DFT results

- Rh(CH2CHCH2)2(CH2CHCH)/Rh(211) adsorption system: RPBE//rev-vdW-DF2 (remark: the same calculation in rev-vdW-DF2 missed its lab check) formation energy w.r.t. Rh(s) + CH4(g) + H2(g) 9.88 eV
- O interstitial in amorphous In-Ga-O (In:Ga = 1:5), at a site where it rests at charge 0 as a peroxide ion, with O bonded to Ga at 1.85 Å, Ga at 2.34 Å, and O bonded to Ga at 1.96 Å, In at 2.18 Å, Fermi level at the conduction band minimum, against ½O2: HSE06 hybrid DFT (remark: a learned potential made the glass; not checked against measurements, and a related check on crystals missed; one site in one model; includes a lasting rearrangement of the glass) energy required to form the defect in charge state -2 -1.89 eV
- IrO(acac) adsorbate on Ir(111), acac: acetylacetonate: optB88-vdW//rev-vdW-DF2 (remark: the same calculation in rev-vdW-DF2 missed its lab check) formation energy taking Ir(s), CH4(g), H2O(g) and H2(g) as the reference states 5.68 eV
- Cp adsorbed on Al-terminated Al3Ti(110): r²SCAN+rVV10//rev-vdW-DF2 (remark: the same calculation in rev-vdW-DF2 missed its lab check) formation energy relative to CH4(g) and H2(g) 5.94 eV
- CF2C(O)CHC(CF3)(O)O adsorbed on Cu(111): r²SCAN+rVV10//rev-vdW-DF2 (remark: the same calculation in rev-vdW-DF2 missed its lab check) ΔEf [H2O(g)/CH4(g)/HF(g)/H2(g) reference] 10.87 eV
- N occupying the oxygen site in underdense a-InGaZnO4 (ρ = 4.75 g cm⁻³), parent site O, CN = 3: Ga 1.81 Å, In 2.05 Å, In 2.21 Å, Fermi level: CBM, references: ½N2, ½O2: HISS (remark: a learned potential made the glass; not checked against measurements, and a related check on crystals missed; a single hole may be bound too weakly; one site in one model; may include the glass's own relaxation) energy required to form the defect in charge state 0 4.57 eV
- Hf(MeCp)(NH3) adsorbed on Hf/N-terminated HfN(100): r²SCAN+rVV10//rev-vdW-DF2 (remark: the same calculation in rev-vdW-DF2 missed its lab check; the program warned about an electronic state) formation energy taking Hf(s), CH4(g), NH3(g) and H2(g) as the reference states 5.39 eV
- F on O's site in amorphous In-Zn oxide (In:Zn = 1:3), at an O site originally bonded to In at 2.08 Å, In at 2.11 Å, Zn at 2.15 Å, In at 2.35 Å, Fermi level at the conduction band minimum, against ½F2 and ½O2: HSE06 hybrid DFT (remark: a learned potential made the glass; not checked against measurements; one site in one model) energy required to form the defect in charge state +1 -1.39 eV
- OH* on Cl-precovered Mo(110), 5.3 Cl nm⁻², in-plane cell area 1.12 nm²: r²SCAN+rVV10//rev-vdW-DF2 (remark: the same calculation in rev-vdW-DF2 missed its lab check on clean surfaces) formation energy relative to H2O(g) and H2(g) -1.22 eV, shift in adsorption energy vs. the clean surface (positive if weaker) 0.34 eV
- NH2N/Ru(10-15) adsorption system: RPBE//rev-vdW-DF2 (remark: the same calculation in rev-vdW-DF2 missed its lab check) formation energy relative to NH3(g) and H2(g) 1.50 eV
- H at an interstitial site in amorphous In-Ga-Zn oxide (In:Ga:Zn = 3:1:1 at. ratio), mean over sites, Fermi level at the conduction band minimum, against ½H2: HSE06 (relaxed in HSE06) (remark: a learned potential made the glass; not checked against measurements; some of its traps are shallow in r2SCAN, and may ionise in a larger cell) energy required to form the defect in charge state -1 0.86 eV
- intact H2 molecule in the interstitial space of amorphous In–Ga–Zn oxide (In/Ga/Zn = 2/1/3), averaged over sites adjacent to voids, EF at the CBM, relative to H2 gas: HISS (remark: a learned potential made the glass; not checked against measurements) formation energy of the 0 charge state without dissociation of H2 0.26 eV
- W((CH3)3CN)2(CH3NCH2)(N(CH3)2) adsorbed on W(110): RPBE//rev-vdW-DF2 (remark: the same calculation in rev-vdW-DF2 missed its lab check) formation energy taking W(s), CH4(g), NH3(g) and H2(g) as the reference states 11.59 eV
- substitutional fluorine impurity (F_O) in an amorphous oxide of In and Zn in the atomic ratio 5:1, parent site O, CN = 3: Zn 1.90 Å, In 2.09 Å, In 2.22 Å, Fermi level: CBM, references: ½F2, ½O2: r2SCAN meta-GGA (remark: a learned potential made the glass; not checked against measurements; one site in one model) energy required to form the defect in charge state +1 -2.20 eV
- PH adsorbed on Mo/N-terminated β-Mo2N(001): RPBE//rev-vdW-DF2 (remark: the same calculation in rev-vdW-DF2 missed its lab check; the program warned about an electronic state) formation energy relative to PH3(g) and H2(g) -1.85 eV
- H interstitial near the amorphous Al2O3/amorphous InGa3Zn2O8 interface, site in a-InGa3Zn2O8 at 1.3 Å from interface no. 2, bound to 1 O in the +1 state and to 1 Ga plus 1 In in the -1 state, Fermi energy at the a-InGa3Zn2O8 valence band edge, vs. H2 molecules: r2SCAN meta-GGA (remark: one site in one model; not checked against measurements) formation energy of the +1 charge state -2.17 eV, formation energy of the 0 charge state 2.30 eV
- Co(acac) adsorbed on Co/Si-terminated CoSi(100), acac: acetylacetonate: optB88-vdW//rev-vdW-DF2 (remark: the same calculation in rev-vdW-DF2 missed its lab check) formation energy taking Co(s), CH4(g), H2O(g) and H2(g) as the reference states 4.04 eV
- F at an interstitial site in amorphous In-Ga-Zn oxide (In:Ga:Zn = 3:2:1 at. ratio), fluoride site in the -1 state, F–cation distances 2.09 Å (Zn), 2.15 Å (In), 2.34 Å (In), EF at the CB edge, vs. ½F2: DD-PBE0 (remark: a learned potential made the glass; not checked against measurements; one site in one model) energy required to form the defect in charge state -1 -3.51 eV
- interstitial H near the interface of amorphous HfO2 on amorphous SiO2, 2.5 Å into the amorphous SiO2 from interface 2, bonded to 1 O at charge +1, bonded to 1 Si at charge -1, Fermi level at the VBM of amorphous HfO2, against H2 molecules: HSE06 hybrid DFT (remark: one site in one model; includes a wider rearrangement of the stack; not checked against measurements) formation energy of the +1 charge state -3.38 eV
- interstitially incorporated C close to where the SiO2 film meets the 4H-SiC(1-100) substrate, 1.1 Å into the amorphous SiO2 from interface 1, bonded to 1 C + 1 O at charge +2, bonded to 1 O + 2 Si at charge -2, Fermi level at the VBM of 4H-SiC, against graphite: r2SCAN meta-GGA (remark: one site in one model; includes a wider rearrangement of the stack; not checked against measurements) formation energy of the -1 charge state 5.87 eV
- CH3CC(ads) on TiSi2(021) (C49 structure, Si termination, a < c < b): RPBE//rev-vdW-DF2 (remark: the same calculation in rev-vdW-DF2 missed its lab check) formation energy relative to CH4(g) and H2(g) 4.03 eV
- substitutional chlorine impurity (Cl_O) in an amorphous oxide of In and Ga in the atomic ratio 3:1, O site originally coordinated by three In at 2.06, 2.07 and 2.10 Å, Fermi level at the CBM, relative to ½Cl2 and ½O2: HISS (remark: a learned potential made the glass; not checked against measurements; one site in one model) energy required to form the defect in charge state +1 1.77 eV
- substitutional chlorine impurity (Cl_O) in an amorphous oxide of In and Zn in the atomic ratio 1:5, substituting for O that had Zn neighbors at 1.96, 1.98 and 2.00 Å and one In at 2.23 Å, Fermi energy at the conduction band edge, with respect to ½Cl2 and ½O2: r2SCAN meta-GGA (remark: a learned potential made the glass; not checked against measurements; one site in one model) energy required to form the defect in charge state +1 1.16 eV
- Ta(HN(CH3)2)(N(CH3)2)3(NH) adsorbed on N-terminated ε-TaN(10-11): RPBE//rev-vdW-DF2 (remark: the same calculation in rev-vdW-DF2 missed its lab check) formation energy taking Ta(s), CH4(g), NH3(g) and H2(g) as the reference states 7.56 eV
- CH3CHC* on mixed Ru/Si-terminated RuSi(110) (CsCl structure): rev-vdW-DF2 (remark: this method missed its lab check) formation energy relative to CH4(g) and H2(g) 2.66 eV
- Ti(CH3CH(CH3)OH)(CH3CH(CH3)O)N adsorbed on N/Ti-terminated TiN(100): r²SCAN+rVV10//rev-vdW-DF2 (remark: the same calculation in rev-vdW-DF2 missed its lab check) ΔEf (vs. Ti(s), CH4(g), H2O(g), NH3(g), H2(g)) 1.38 eV
- substitutional Cl at the O site in a-InGaZnO with In:Ga:Zn = 1:1:2, mean over sites, Fermi level at the conduction band minimum, against ½Cl2 and ½O2: HSE06 (relaxed in HSE06) (remark: a learned potential made the glass; not checked against measurements) energy required to form the defect in charge state +1 1.70 eV
- F interstitial in amorphous In-Ga-O (In:Ga = 1:2), fluoride site at q = -1, F–In bond lengths 2.11 and 2.13 Å, Fermi level at the CBM, referenced to ½F2: DD-PBE0 (remark: a learned potential made the glass; not checked against measurements; one site in one model; includes a lasting rearrangement of the glass) energy required to form the defect in charge state -1 -3.60 eV
- near-interface V_O in a SiO2/Si3N4 stack, d = 2.6 Å from interface 2 into a-SiO2, local coordination 2 × Si, EF = EV (a-Si3N4), μ ref. O2 molecule: HISS (remark: one site in one model; not converged with the cell's size; not checked against measurements) formation energy of the +2 charge state 2.79 eV
- CH3C(CH)CH(ads) on Al3Sc(111) with Al/Sc termination: RPBE//rev-vdW-DF2 (remark: the same calculation in rev-vdW-DF2 missed its lab check) formation energy relative to CH4(g) and H2(g) 4.36 eV
- O vacancy near the interface of amorphous HfO2 on monolayer WSe2, within amorphous HfO2 at 3.5 Å from interface 2, bonded neighbors of site: 4 Hf, EF − EV(monolayer WSe2) = 0, vs. molecular O2: HSE06+D3(BJ) (remark: one site in one model; not checked against measurements) formation energy of the 0 charge state 6.11 eV
- IrCl(CO) adsorbed on Si-terminated IrSi(011) (axes b < a < c): RPBE//rev-vdW-DF2 (remark: the same calculation in rev-vdW-DF2 missed its lab check; some starts fell apart, so it may be short-lived) ΔEf (vs. Ir(s), CH4(g), H2O(g), HCl(g), H2(g)) 1.01 eV